Relaxed structures from a DFT study of interstitial N near the interface of amorphous Al2O3 on amorphous InGaZnO4

They can include metastable forms and reference structures, such as a clean host or a free molecule. Learned potentials proposed many of the starting structures, and made any amorphous part.

A periodic cell (Al52Ga20In20NO158Zn20, charge +2, net moment 1 μB), relaxed in r2SCAN:
271
Lattice="11 0 0 0 11 0 0 0 25.6374" pbc="T T T"
O 7.57 9.485 0.244
Ga 8.305 3.761 0.316
O 0.283 9.928 0.265
In 2.585 3.956 0.509
Zn 6.951 0.261 0.685
Zn 3.554 0.544 0.692
O 5.707 7.189 0.675
Ga 5.703 5.306 1.088
O 8.976 5.338 1.099
In 3.586 7.514 1.096
In 9.412 9.098 1.055
O 5.865 3.242 1.187
In 10.954 6.153 1.169
O 1.399 7.727 1.164
O 3.849 5.385 1.357
O 9.101 2.671 1.608
Zn 0.003 2.915 1.645
O 3.35 9.833 1.64
O 3.116 2.206 1.667
O 0.438 0.993 1.757
Zn 1.473 9.651 1.85
O 0.943 4.494 2.2
O 5.844 0.298 2.383
O 8.802 10.623 2.459
Ga 5.798 2.134 2.581
O 9.649 7.563 2.554
O 6.408 5.568 2.886
Zn 8.46 5.834 2.945
Ga 10.374 0.327 3.075
O 4.306 7.707 3.114
Ga 2.863 2.027 3.455
Zn 8.856 2.904 3.494
O 0.408 9.756 3.51
In 4.284 9.892 3.522
O 7.161 2.129 3.842
O 1.039 6.731 3.772
O 4.609 2.714 3.913
Zn 4.991 4.716 3.969
Ga 1.353 4.887 3.983
Ga 10.732 8.018 3.986
In 7.371 10.925 4.103
O 2.955 0.397 4.264
O 9.384 4.568 4.251
Zn 2.861 7.15 4.263
In 6.041 7.328 4.309
O 1.668 3.029 4.375
O 10.12 1.495 4.479
O 6.032 9.39 4.499
O 3.227 5.226 4.611
O 7.949 6.919 5.002
Zn 1.607 10.196 5.035
O 2.967 8.842 5.161
O 8.766 10.062 5.443
Ga 5.768 2.447 5.479
Zn 0.155 2.953 5.641
O 6.194 4.262 5.565
O 10.69 8.194 5.804
O 6.595 0.899 5.93
O 0.871 4.899 5.924
In 8.306 5.013 5.94
O 5.133 6.829 6.197
In 9.77 0.552 6.425
In 2.819 4.074 6.394
O 4.191 2.394 6.618
In 8.674 8.256 6.57
Zn 0.318 6.549 6.681
O 0.82 10.77 6.729
Zn 2.788 0.912 7.029
O 9.78 2.626 7.039
In 3.88 8.26 6.953
O 1.559 2.515 7.159
O 9.449 6.327 7.333
O 4.186 10.362 7.318
Zn 5.74 5.356 7.362
O 1.748 7.675 7.591
In 6.361 10.834 7.648
O 7.515 4.473 7.818
O 7.07 8.844 7.801
Ga 0.768 9.275 7.829
O 8.452 0.426 8.095
O 4.029 4.569 8.126
In 8.128 2.567 8.481
Ga 4.411 2.654 8.543
O 6.11 1.888 8.619
O 10.112 9.035 8.672
In 0.281 2.989 8.752
Zn 8.781 5.535 8.98
O 3.326 1.118 9.079
O 4.242 8.269 9.088
Ga 3.873 10.172 9.208
O 1.943 9.716 9.303
O 5.985 6.019 9.409
O 10.969 1.131 9.628
Zn 2.069 7.623 9.558
In 6.367 8.127 9.61
O 9.51 3.805 9.656
O 5.67 10.409 9.873
In 9.393 10.868 9.898
O 1.717 3.821 10.006
Ga 4.404 5.227 10.039
Zn 1.675 0.481 10.087
O 8.31 7.069 10.213
O 4.529 3.362 10.349
O 0.369 6.79 10.304
Ga 9.974 7.927 10.268
Zn 6.145 1.352 10.518
O 8.102 1.466 10.53
O 3.015 6.388 10.677
Ga 2.935 2.956 11.213
Zn 7.02 5.647 11.237
O 9.916 9.448 11.356
In 1.101 5.196 11.511
O 2.264 1.332 11.699
In 9.161 2.782 11.691
Ga 4.182 7.468 11.702
O 3.396 9.356 11.702
O 5.902 8.386 11.818
O 5.178 5.789 11.855
Zn 5.12 10.345 12.036
O 5.245 1.252 12.181
O 10.993 3.379 12.316
O 8.081 4.496 12.269
O 2.763 4.195 12.547
O 10.212 0.813 12.757
Ga 0.943 1.505 12.931
N 8.809 7.238 12.934
Ga 10.646 9.918 13.058
O 8.082 8.085 13.216
O 0.82 8.339 13.268
Ga 2.502 9.234 13.312
Zn 4.329 4.84 13.412
O 0.391 5.595 13.449
O 3.96 7.639 13.547
Ga 5.949 2.009 13.662
O 7.83 2.154 13.655
Ga 5.801 8.352 13.757
O 1.379 10.743 13.833
O 5.896 3.821 13.939
Al 7.732 4.107 13.983
O 5.991 10.136 14.024
Al 0.049 3.991 14.118
O 0.995 2.509 14.383
Al 0.6 6.997 14.416
O 9.539 9.957 14.526
In 9.251 1.081 14.844
O 9.386 3.804 14.805
O 7.436 5.625 14.982
O 3.057 9.248 15.119
O 5.312 1.465 15.348
O 4.129 5.679 15.327
O 1.97 6.725 15.445
O 10.156 7.219 15.384
Al 3.63 7.496 15.417
O 5.719 7.583 15.427
Al 6.091 10.893 15.636
Al 1.868 10.423 15.685
O 3.062 3.397 15.844
Al 5.823 5.7 15.878
Al 9.825 8.936 15.925
O 0.64 4.295 15.988
Al 2.428 5.049 16.035
Al 8.64 6.466 16.035
Al 1.402 2.524 16.112
O 7.747 0.28 16.183
O 2.212 0.982 16.3
O 10.5 1.884 16.443
Al 4.587 2.754 16.423
O 8.247 8.225 16.388
O 0.417 9.619 16.39
Al 9.77 3.562 16.667
O 5.747 4.095 16.771
O 5.504 9.73 16.821
Al 6.582 8.245 16.987
O 8.051 2.78 17.218
O 8.917 5.13 17.164
O 3.84 7.654 17.297
O 6.678 6.376 17.405
Al 7.277 4.303 17.648
O 2.684 10.142 17.691
Al 7.858 1.118 17.765
O 2.443 5.246 17.801
O 4.274 1.913 17.927
Al 4.152 9.294 17.873
O 1.512 2.593 18.045
Al 0.93 9.569 18.13
Al 2.605 1.034 18.159
Al 2.691 6.86 18.406
O 10.294 3.512 18.491
O 1.338 7.928 18.578
O 6.459 0.515 18.655
O 9.299 0.804 18.741
Al 10.858 1.794 18.681
Al 1.144 4.308 18.675
O 6.769 8.501 18.747
O 10.193 9.097 18.676
O 0.857 0.224 18.833
O 0.105 5.736 18.943
Al 7.207 6.775 19.181
Al 9.45 5.027 19.272
Al 10.671 7.435 19.338
O 7.484 4.705 19.354
O 8.936 6.809 19.369
Al 5.094 1.497 19.487
O 4.538 9.317 19.642
Al 9.453 10.32 19.703
Al 6.366 9.963 19.826
O 3.315 0.867 19.894
O 3.458 6.716 19.976
O 1.903 4.234 20.351
O 5.943 6.368 20.358
O 0.443 1.936 20.457
O 5.974 2.785 20.466
O 7.967 10.208 20.552
Al 0.966 0.212 20.741
Al 6.147 4.604 20.812
Al 4.846 7.748 20.774
O 5.54 0.336 20.893
O 2.038 9.752 20.855
O 9.779 4.683 20.988
Al 3.739 10.45 20.973
Al 2.954 5.464 21.106
O 0.094 7.469 21.058
O 10.422 10.42 21.124
Al 1.312 2.998 21.499
O 6.204 8.763 21.471
O 4.387 4.568 21.664
Al 6.591 1.641 21.836
Al 1.652 8.177 21.806
Al 0.062 5.773 21.864
O 3.61 8.265 22.021
O 1.835 6.287 22.188
Al 7.584 9.611 22.171
O 8.256 2.335 22.27
O 7.182 4.854 22.318
Al 8.855 4.181 22.42
O 2.708 2.454 22.512
O 1.005 0.492 22.55
O 0.482 3.995 22.662
O 3.861 10.925 22.783
Al 4.151 3.365 22.941
Al 10.606 10.259 22.902
O 6.974 0.098 23.029
O 9.062 9.082 23.017
O 5.611 2.388 23.148
O 9.788 5.93 23.133
Al 2.475 0.86 23.329
O 0.772 8.88 23.302
O 5.024 6.452 23.607
Al 6.577 5.769 23.721
Al 4.143 7.922 23.652
Al 9.282 7.464 23.785
Al 5.342 10.835 23.769
Al 8.709 1.723 23.89
O 10.006 0.54 24.216
O 9.326 3.536 24.216
O 7.58 7.173 24.209
Al 0.111 3.953 24.348
O 5.36 9.129 24.272
O 4.07 3.484 24.708
O 2.833 8.06 24.793
O 2.154 0.539 24.989
Al 5.723 2.651 25.036
Al 1.051 8.41 25.035
O 6.702 4.616 25.106
O 7.508 1.959 25.198
O 1.008 5.165 25.235
O 10.276 7.675 25.25
Al 6.559 8.227 25.219
O 5.203 0.817 25.26
O 0.606 2.595 25.361
Al 0.452 0.761 25.521

A periodic cell (Al52Ga20In20NO158Zn20, charge +3), relaxed in r2SCAN:
271
Lattice="11 0 0 0 11 0 0 0 25.6374" pbc="T T T"
O 7.583 9.493 0.229
O 0.286 9.928 0.248
Ga 8.315 3.766 0.306
In 2.597 3.962 0.502
O 5.695 7.185 0.632
Zn 6.989 0.27 0.726
Zn 3.563 0.553 0.691
In 9.42 9.111 1.048
Ga 5.707 5.308 1.07
O 8.983 5.35 1.073
In 3.588 7.524 1.1
O 5.869 3.254 1.173
In 10.963 6.159 1.172
O 1.408 7.736 1.161
O 3.855 5.388 1.363
O 9.107 2.684 1.604
Zn 0.01 2.918 1.638
O 3.331 9.853 1.643
O 0.427 0.991 1.745
O 3.107 2.215 1.664
Zn 1.456 9.667 1.853
O 0.941 4.499 2.196
O 5.815 0.32 2.385
O 8.754 10.665 2.422
O 9.624 7.58 2.539
Ga 5.761 2.158 2.572
O 6.401 5.602 2.862
Zn 8.44 5.859 2.908
Ga 10.328 0.359 3.053
O 4.293 7.736 3.108
Ga 2.83 2.061 3.455
Zn 8.828 2.944 3.482
O 0.355 9.779 3.489
In 4.243 9.929 3.53
O 1.002 6.753 3.746
O 7.132 2.167 3.822
O 4.576 2.753 3.897
Zn 4.947 4.765 3.92
Ga 1.321 4.913 3.981
Ga 10.696 8.037 3.98
In 7.329 10.971 4.097
O 9.354 4.61 4.237
Zn 2.827 7.176 4.238
O 2.917 0.438 4.279
In 6.022 7.376 4.292
O 1.64 3.057 4.391
O 10.092 1.534 4.458
O 5.984 9.445 4.528
O 3.189 5.257 4.592
O 7.924 6.979 4.987
Zn 1.546 10.238 5.011
O 2.901 8.877 5.122
O 8.735 10.101 5.415
Ga 5.73 2.512 5.467
O 6.141 4.329 5.524
Zn 0.123 3.003 5.65
O 10.66 8.229 5.796
O 6.608 0.995 5.942
O 0.837 4.943 5.921
In 8.254 5.071 5.906
O 5.071 6.881 6.152
In 9.726 0.598 6.39
In 2.792 4.124 6.388
O 4.155 2.436 6.606
In 8.641 8.307 6.559
Zn 0.264 6.581 6.69
O 0.776 10.823 6.714
In 3.832 8.318 6.905
Zn 2.739 0.976 6.979
O 9.759 2.657 7.046
O 1.524 2.587 7.194
Zn 5.669 5.416 7.322
O 9.384 6.374 7.335
O 4.139 10.429 7.263
O 1.708 7.713 7.585
In 6.306 10.89 7.62
O 7.447 4.492 7.761
O 7.027 8.911 7.772
Ga 0.738 9.312 7.799
O 8.413 0.475 8.075
O 3.99 4.587 8.135
In 8.066 2.605 8.427
O 6.056 1.94 8.637
Ga 4.351 2.696 8.552
O 10.062 9.077 8.619
In 0.226 3.066 8.763
Zn 8.587 5.611 8.95
O 4.154 8.344 9.038
O 3.26 1.173 9.061
Ga 3.81 10.254 9.142
O 5.945 6.12 9.285
O 1.889 9.794 9.279
Zn 2.133 7.688 9.545
O 9.415 3.892 9.62
In 6.287 8.19 9.555
O 10.9 1.259 9.755
O 5.597 10.461 9.833
In 9.371 10.918 9.847
Ga 4.487 5.253 10.046
Zn 1.621 0.544 10.082
O 1.578 3.9 10.112
O 8.299 7.145 10.22
Ga 9.978 7.973 10.208
O 0.419 6.905 10.346
O 4.43 3.395 10.383
Zn 6.107 1.363 10.516
O 8.072 1.494 10.545
O 3.057 6.404 10.685
Ga 2.826 3.019 11.259
O 10.082 9.528 11.264
Zn 7.189 6.004 11.521
In 9.082 2.959 11.561
In 1.153 5.365 11.57
O 2.175 1.372 11.729
Ga 4.212 7.486 11.701
O 5.875 8.452 11.742
O 3.341 9.302 11.723
O 5.271 5.824 11.829
Zn 5.056 10.344 12.022
O 5.199 1.248 12.182
O 10.895 3.174 12.419
O 8.168 4.628 12.373
O 2.719 4.277 12.612
Ga 0.83 1.445 12.965
Ga 10.712 9.766 13.022
O 10.135 0.545 13.207
O 7.706 7.448 13.247
N 8.854 7.934 13.178
Zn 4.358 4.892 13.378
O 0.805 8.24 13.395
Ga 2.533 9.11 13.351
O 0.27 5.554 13.504
Ga 5.913 2.034 13.635
O 7.784 2.209 13.611
O 4.04 7.602 13.563
Ga 5.936 8.328 13.743
O 8.996 9.029 13.79
O 1.423 10.653 13.792
O 5.882 3.849 13.956
Al 7.738 4.085 14.006
O 6 10.12 13.999
Al 0.067 3.908 14.132
O 1.044 2.446 14.422
Al 0.551 6.908 14.57
In 9.212 1.359 14.935
O 9.417 3.648 14.883
O 7.506 5.537 15.066
O 3.059 9.189 15.159
O 5.387 1.457 15.354
O 4.181 5.642 15.368
O 2.027 6.661 15.443
Al 3.701 7.458 15.429
O 5.761 7.55 15.442
Al 1.871 10.419 15.59
Al 6.147 10.868 15.594
O 10.261 7.111 15.772
O 3.114 3.353 15.867
Al 5.874 5.653 15.897
O 0.675 4.251 16.02
O 7.849 0.218 16.12
Al 1.473 2.478 16.138
Al 2.499 5.007 16.054
Al 8.596 6.421 16.183
O 2.264 0.919 16.309
Al 4.649 2.724 16.436
O 8.284 8.248 16.415
O 0.424 9.65 16.369
O 10.596 1.856 16.551
Al 9.901 3.561 16.733
Al 9.977 8.669 16.681
O 5.8 4.064 16.819
O 5.563 9.723 16.802
Al 6.606 8.231 16.977
O 8.109 2.683 17.22
O 8.961 5.041 17.235
O 3.901 7.629 17.322
O 6.806 6.367 17.38
Al 7.338 4.188 17.682
O 2.789 10.126 17.75
Al 7.902 1.027 17.756
O 2.501 5.211 17.821
O 4.343 1.869 17.93
Al 4.247 9.266 17.889
O 1.594 2.549 18.065
Al 1.117 9.576 18.117
Al 2.691 1.009 18.168
Al 2.744 6.828 18.416
O 10.36 3.463 18.541
O 1.353 7.896 18.524
O 10.173 9.009 18.495
O 6.508 0.45 18.646
Al 10.906 1.736 18.646
O 9.348 0.712 18.71
Al 1.214 4.255 18.704
O 6.803 8.467 18.741
O 0.886 0.168 18.828
O 0.159 5.682 18.933
Al 7.248 6.739 19.182
Al 9.492 4.981 19.278
O 8.993 6.788 19.326
Al 10.746 7.347 19.345
O 7.525 4.673 19.367
Al 5.149 1.453 19.496
O 4.595 9.278 19.658
Al 9.491 10.252 19.678
Al 6.409 9.913 19.848
O 3.368 0.834 19.903
O 3.467 6.702 20.004
O 5.963 6.332 20.331
O 0.478 1.884 20.442
O 1.934 4.201 20.375
O 6.017 2.751 20.456
O 8.024 10.142 20.547
Al 1.01 0.169 20.728
Al 6.169 4.571 20.818
Al 4.884 7.711 20.802
O 2.08 9.709 20.815
O 5.599 0.298 20.893
O 9.808 4.681 20.996
O 0.147 7.442 21.041
Al 3.78 10.405 20.985
Al 2.982 5.433 21.129
O 10.494 10.303 21.066
Al 1.32 2.957 21.506
O 6.255 8.72 21.472
O 4.416 4.526 21.655
Al 6.626 1.619 21.842
Al 1.698 8.156 21.816
Al 0.1 5.746 21.891
O 3.643 8.281 22.023
O 1.868 6.269 22.207
Al 7.615 9.585 22.186
O 8.284 2.32 22.264
O 7.207 4.843 22.31
Al 8.875 4.167 22.424
O 1.028 0.445 22.526
O 2.719 2.423 22.512
O 0.501 3.973 22.663
O 3.89 10.914 22.778
Al 4.166 3.33 22.939
Al 10.633 10.224 22.885
O 7.008 0.081 23.027
O 9.101 9.064 23.011
O 5.628 2.357 23.142
O 9.816 5.923 23.137
Al 2.491 0.83 23.323
O 0.803 8.855 23.292
O 5.044 6.453 23.529
Al 6.592 5.768 23.706
Al 4.169 7.922 23.658
Al 9.301 7.449 23.797
Al 5.37 10.841 23.779
Al 8.729 1.713 23.89
O 10.031 0.529 24.185
O 9.34 3.531 24.207
O 7.593 7.174 24.197
O 5.383 9.129 24.261
Al 0.123 3.947 24.352
O 4.086 3.479 24.698
O 2.853 8.053 24.789
O 2.163 0.528 24.981
Al 5.739 2.644 25.035
Al 1.068 8.405 25.037
O 6.71 4.617 25.088
O 7.526 1.957 25.195
O 1.02 5.165 25.23
Al 6.578 8.232 25.214
O 5.22 0.816 25.267
O 10.294 7.673 25.25
O 0.616 2.588 25.354
Al 0.461 0.758 25.513

A periodic cell (Al52Ga20In20NO158Zn20, charge +1, net moment 2 μB), relaxed in r2SCAN:
271
Lattice="11 0 0 0 11 0 0 0 25.6374" pbc="T T T"
O 7.574 9.487 0.223
Ga 8.312 3.759 0.306
O 0.286 9.928 0.251
In 2.581 3.951 0.5
Zn 6.971 0.261 0.711
Zn 3.56 0.546 0.695
O 5.712 7.191 0.671
In 9.413 9.105 1.039
Ga 5.697 5.302 1.072
O 8.979 5.337 1.087
In 3.585 7.517 1.087
O 5.846 3.238 1.175
In 10.956 6.155 1.17
O 1.4 7.731 1.153
O 3.844 5.386 1.335
O 9.093 2.671 1.605
Zn 10.995 2.91 1.64
O 3.333 9.841 1.636
O 0.416 0.987 1.747
O 3.093 2.205 1.664
Zn 1.458 9.655 1.853
O 0.933 4.487 2.183
O 5.818 0.304 2.375
O 8.763 10.641 2.426
O 9.62 7.566 2.528
Ga 5.767 2.138 2.574
O 6.388 5.564 2.866
Zn 8.436 5.838 2.929
Ga 10.337 0.331 3.063
O 4.275 7.71 3.096
Ga 2.823 2.033 3.454
Zn 8.834 2.908 3.492
O 0.363 9.755 3.489
In 4.231 9.896 3.534
O 1.005 6.726 3.724
O 7.134 2.142 3.827
O 4.573 2.713 3.897
Zn 4.952 4.723 3.945
Ga 1.305 4.885 3.976
Ga 10.698 8.008 3.966
In 7.335 10.94 4.096
O 9.36 4.578 4.238
Zn 2.834 7.13 4.247
O 2.89 0.399 4.257
In 6.013 7.34 4.275
O 1.607 3.023 4.361
O 10.08 1.494 4.468
O 5.994 9.403 4.481
O 3.178 5.206 4.571
O 7.912 6.923 4.977
Zn 1.538 10.19 5.043
O 2.897 8.839 5.117
O 8.733 10.071 5.423
Ga 5.725 2.466 5.478
O 6.147 4.284 5.533
Zn 0.117 2.962 5.653
O 10.638 8.179 5.771
O 6.569 0.922 5.918
O 0.834 4.924 5.913
In 8.274 5.02 5.927
O 5.021 6.84 6.101
In 9.722 0.559 6.426
In 2.779 4.094 6.39
O 4.146 2.403 6.584
In 8.635 8.261 6.553
Zn 0.272 6.568 6.705
O 0.758 10.768 6.733
In 3.822 8.287 6.916
Zn 2.743 0.945 6.989
O 9.745 2.627 7.035
O 1.51 2.54 7.159
O 4.109 10.404 7.24
Zn 5.663 5.389 7.299
O 9.394 6.333 7.329
O 1.688 7.709 7.605
In 6.317 10.858 7.636
O 7.017 8.858 7.749
O 7.47 4.445 7.771
Ga 0.734 9.312 7.892
O 8.416 0.431 8.102
O 3.972 4.553 8.099
In 8.095 2.572 8.487
Ga 4.37 2.687 8.531
O 6.072 1.931 8.599
O 10.069 9.041 8.693
In 0.245 3.017 8.768
O 3.272 1.164 9.043
Zn 8.633 5.536 8.963
O 4.146 8.338 9.025
Ga 3.822 10.237 9.135
O 5.892 6.12 9.162
O 1.902 9.777 9.333
O 10.923 1.158 9.65
Zn 2.119 7.645 9.572
In 6.295 8.145 9.557
O 9.466 3.826 9.653
O 5.616 10.476 9.751
In 9.352 10.879 9.916
O 1.668 3.85 10.04
Ga 4.519 5.26 10.05
Zn 1.65 0.55 10.103
O 8.286 7.04 10.197
O 4.506 3.383 10.347
Ga 9.938 7.91 10.284
O 0.4 6.854 10.356
Zn 6.096 1.344 10.494
O 8.068 1.488 10.545
O 3.075 6.398 10.694
Ga 2.913 3.019 11.237
O 9.815 9.432 11.361
In 1.107 5.241 11.548
Zn 7.254 5.942 11.591
O 5.836 8.492 11.645
O 2.269 1.374 11.716
In 9.164 2.81 11.681
Ga 4.209 7.498 11.719
O 5.322 5.808 11.758
O 3.34 9.32 11.771
Zn 5.095 10.312 12.102
O 5.254 1.21 12.189
O 0.008 3.348 12.342
O 8.2 4.516 12.388
O 2.8 4.272 12.572
O 10.21 0.749 12.783
Ga 0.937 1.454 12.959
O 7.626 7.393 13.076
Ga 10.5 9.831 13.081
O 0.762 8.345 13.312
Ga 2.408 9.286 13.318
Zn 4.422 4.919 13.373
N 8.863 7.524 13.363
O 0.346 5.591 13.48
O 4.227 7.52 13.561
Ga 5.968 1.999 13.651
O 7.848 2.131 13.692
Ga 6.024 8.264 13.749
O 5.925 3.811 13.922
O 1.395 10.765 13.892
O 6.076 10.069 14.023
Al 0.068 3.966 14.136
Al 7.774 4.054 14.051
O 0.995 2.474 14.407
Al 0.604 6.982 14.462
O 9.546 9.954 14.635
In 9.295 1.082 14.883
O 9.429 3.727 14.873
O 7.497 5.524 15.109
O 3.089 9.204 15.064
O 5.338 1.428 15.334
O 4.196 5.642 15.363
O 2.062 6.695 15.359
Al 3.735 7.474 15.374
O 5.788 7.553 15.491
O 10.316 7.185 15.629
Al 6.141 10.859 15.619
Al 1.933 10.41 15.697
O 3.104 3.375 15.843
Al 5.868 5.684 15.938
O 0.691 4.283 15.999
Al 2.494 5.038 16.016
Al 9.883 8.91 16.02
Al 1.452 2.515 16.122
Al 8.733 6.441 16.06
O 7.771 0.293 16.207
O 2.268 0.974 16.312
Al 4.629 2.726 16.417
O 8.288 8.18 16.421
O 0.485 9.623 16.409
O 10.556 1.862 16.522
Al 9.811 3.544 16.712
O 5.782 4.055 16.804
O 5.556 9.722 16.833
Al 6.624 8.213 17.007
O 8.976 5.122 17.234
O 8.096 2.782 17.264
O 3.867 7.651 17.288
O 6.692 6.329 17.484
Al 7.309 4.312 17.673
O 2.739 10.131 17.686
Al 7.885 1.116 17.785
O 2.473 5.246 17.788
O 4.319 1.889 17.927
Al 4.202 9.278 17.87
O 1.571 2.583 18.056
Al 0.986 9.562 18.133
Al 2.653 1.027 18.159
Al 2.729 6.854 18.396
O 10.355 3.504 18.518
Al 10.899 1.772 18.648
O 1.38 7.926 18.603
O 10.22 9.085 18.646
O 6.495 0.505 18.682
Al 1.182 4.3 18.667
O 0.902 0.208 18.836
O 9.33 0.787 18.751
O 6.801 8.488 18.769
O 0.149 5.732 18.966
Al 7.242 6.763 19.213
Al 9.488 5.022 19.27
Al 10.706 7.428 19.337
O 7.518 4.687 19.392
O 8.972 6.805 19.397
Al 5.125 1.485 19.491
O 4.569 9.309 19.648
Al 9.479 10.299 19.696
Al 6.396 9.955 19.833
O 3.352 0.859 19.897
O 3.499 6.703 19.968
O 1.94 4.222 20.347
O 5.979 6.364 20.393
O 0.471 1.919 20.451
O 5.99 2.775 20.475
O 7.999 10.192 20.56
Al 0.989 0.203 20.738
Al 6.178 4.593 20.815
Al 4.873 7.741 20.776
O 5.566 0.325 20.908
O 2.068 9.749 20.86
O 9.806 4.674 20.992
Al 3.767 10.443 20.975
Al 2.982 5.456 21.097
O 0.113 7.473 21.063
O 10.454 10.393 21.114
Al 1.332 2.991 21.488
O 6.224 8.761 21.487
O 4.41 4.56 21.668
Al 6.607 1.633 21.837
Al 1.673 8.172 21.803
Al 0.084 5.769 21.856
O 3.631 8.254 22.018
O 1.858 6.28 22.175
Al 7.605 9.607 22.178
O 8.271 2.324 22.265
O 7.203 4.839 22.328
Al 8.874 4.168 22.414
O 2.725 2.438 22.502
O 1.017 0.479 22.552
O 0.51 3.988 22.659
O 3.877 10.916 22.788
Al 4.163 3.353 22.935
Al 10.625 10.249 22.896
O 7 0.095 23.041
O 9.083 9.075 23.019
O 5.624 2.375 23.15
O 9.814 5.923 23.134
Al 2.488 0.851 23.327
O 0.791 8.872 23.299
O 5.039 6.447 23.615
Al 4.157 7.916 23.65
Al 6.592 5.762 23.719
Al 9.298 7.455 23.78
Al 5.359 10.831 23.773
Al 8.71 1.71 23.886
O 10.014 0.536 24.209
O 9.335 3.529 24.207
O 7.594 7.167 24.204
Al 0.118 3.955 24.34
O 5.369 9.124 24.269
O 4.072 3.474 24.7
O 2.843 8.056 24.785
O 2.161 0.542 24.988
Al 5.724 2.639 25.036
Al 1.059 8.407 25.032
O 6.709 4.614 25.106
O 7.514 1.958 25.197
O 1.011 5.17 25.227
O 10.284 7.673 25.245
Al 6.567 8.22 25.212
O 5.211 0.81 25.262
O 0.61 2.597 25.355
Al 0.456 0.762 25.513
